DFT results

crystal  symmetry  case  theory  remark  lowest stable charge [e]
2H-WSe2  P63/mmc  Zr on W's site  r2SCAN+rVV10 with HSE06 band edges  -  -2
magnesium aluminum oxide spinel  Fd-3m, cubic  Co-for-Mg substitution (Co_{Mg})  DD-RSH-CAM  a further charge may be stable; a charge may not be stable; this method missed its lab check  -1